First-principles data

At the rSCAN level, ZrNbVN3 (P6322) shows a volume of 10.8 A^3/atom.
At the evGW@r2SCAN level, HgZnSe2 (Cm) shows a theoretical minimum direct energy gap of 0.887 eV.
At the PBEsol level, MgZrN2 (R-3m) (-2% biaxial strain in the (0001) plane) shows a total energy per atom referenced to zero strain of 15.30 meV atom⁻¹ and an avg. in-plane stress (+ = tension) of -10.94 GPa.
According to PBEsol, Cs2HfF6 (P-3m1) has a lowest Γ-point phonon frequency excluding acoustic modes (imaginary reported as negative) of 52.41 cm^-1.
At the r2SCAN level, Hg4Zn2S3Se3 (P3m1) (-2.25% biaxial strain in the (0001) plane) shows a total energy per atom referenced to zero strain of 7.195 meV atom⁻¹ and an avg. in-plane stress (+ = tension) of -2.043 GPa.
At the HSE06 level, PdAg3 (Pm-3m) shows a theoretical Eg of 0.00 eV.
At the r2SCAN level, BaZrN2 (I-42d) shows a reciprocal of the direction-averaged inverse hole effective mass of 0.889 m_e.
At the PET-MAD-S 1.6 (machine-learned potential) level, CdHgZnS3 (P3m1) shows a ΔHf of -0.66 eV atom⁻¹.
According to TM, Se2F (C2/m) (remark: doubtful: it includes the strain energy of another functional's geometry) has a ΔHf of -0.60 eV atom⁻¹.
According to WC, CaTiB4 (P6/mmm) has a ΔHf of -0.64 eV atom⁻¹.
According to r2SCAN, Ba2AlNbO6 (Fm-3m) has a Voigt–Reuss–Hill shear modulus of 104.8 GPa, an E_Hill of 262.1 GPa, a polycrystalline Poisson's ratio ν (Hill average) of 0.251, a longitudinal wave velocity of the polycrystalline aggregate of 7.004 km/s and a polycrystalline transverse sound velocity of 4.040 km/s.
According to HSE06, Ca2BiSb2 (Immm) (+1.2% (100) biaxial strain) has a volume of 30.8 A^3/atom.
According to LDA, Sb2S2Se (R-3m) has a lowest Γ-point phonon frequency excluding acoustic modes (imaginary reported as negative) of 59.83 cm^-1.
According to HSE06+D3, AuS (C2/m) (ε_biax = -2.25% in the (100) plane, all other strains zero) has a theoretical minimum direct energy gap of 2.200 eV, a total energy per atom referenced to zero strain of 7.943 meV atom⁻¹ and an avg. in-plane stress (+ = tension) of -2.518 GPa.
According to PET-OMAD-S (machine-learned potential), Cd4SnS3Se2 (Imm2) (constrained to the Pb4SnS3Se2 lattice) (remark: without LO-TO splitting) has a top zone-centre optical mode of 241 cm^-1.
At the r2SCAN level, La3NAs2 (Immm) (remark: without LO-TO splitting) shows a top zone-centre optical mode of 276 cm^-1.
At the r2SCAN level, BaScTe3 (C2/m) (remark: doubtful: it relaxed to a cell whose proportions differ from the given one's by over 8%) shows a static dielectric constant of 17.1.
At the r2SCAN+D3(BJ) level, NaCa2AsO (P4/mmm) shows a reciprocal of the direction-averaged inverse hole effective mass of 0.233 m_e.
At the PET-OMat-S (machine-learned potential) level, Pd2ZnAl (P4/mmm) shows a Voigt–Reuss–Hill shear modulus of 28.84 GPa, an E_Hill of 80.95 GPa, an elastic tensor component C11 of 152.5 GPa, an elastic tensor component C12 of 138.8 GPa, an elastic tensor component C13 of 135.4 GPa and an elastic tensor component C33 of 141.6 GPa.
According to HSE06, Ge5Si3 (Cm) (+2% biaxial strain in the (010) plane, other dimensions held) (remark: without LO-TO splitting) has a top zone-centre optical mode of 402 cm^-1.
Experiment gives unstrained InN (zincblende, F-43m) a band gap of 0.61 eV (direct). At the HSE06 level, InN (F-43m) (+1.2% uniaxial strain along [111]) shows a theoretical minimum direct energy gap of 0.435 eV.
At the HSEsol level, ordered BaS0.25Se0.75 (P4/mmm) shows a theoretical minimum direct energy gap of 2.746 eV.
According to LDA, CuAg (P-6m2) has a ΔHf of 0.14 eV atom⁻¹.
At the PBEsol level, TaNiCu4 (F-43m) (constrained to the TaPtCu4 lattice) shows a lowest Γ-point phonon frequency excluding acoustic modes (imaginary reported as negative) of 80.44 cm^-1.
At the SG4 level, CdSb2 (I4_122) shows a density of states within about 0.2 eV of the Fermi energy of 0.124 states/eV per atom, a Voigt–Reuss–Hill shear modulus of 12.54 GPa, an E_Hill of 33.77 GPa, an elastic tensor component C11 of 37.93 GPa, an elastic tensor component C12 of 32.93 GPa and an elastic tensor component C13 of 33.31 GPa.
At the r2SCAN level, ordered Mg0.75Zn0.25Pt (I4/mmm) (remark: without LO-TO splitting) shows a top zone-centre optical mode of 341 cm^-1.
At the r2SCAN level, LaWF6 (Fm-3m) (on the lattice of ScWF6) shows a lowest Γ-point phonon frequency excluding acoustic modes (imaginary reported as negative) of -201.8 cm^-1.
According to r2SCAN, SrMg2Bi2 (I4/mmm) (ε_biax = +2% in the (001) plane, all other strains zero) has a theoretical minimum direct energy gap of 0.456 eV.
At the HISS level, hcp Au shows a lowest Γ-point phonon frequency excluding acoustic modes (imaginary reported as negative) of 49.93 cm^-1.
According to PBEsol, Au2CdSnTe4 (I-42m) has a density of states within about 0.2 eV of the Fermi energy of 0.141 states/eV per atom.
According to PET-OMat-S+D3(BJ) (machine-learned potential), In3AlS6 (Cm) (at 6 GPa) has a volume of 19.9 A^3/atom.
According to r2SCAN, TiNiSi2 (Pmn2_1) has a theoretical Eg of 0.00 eV.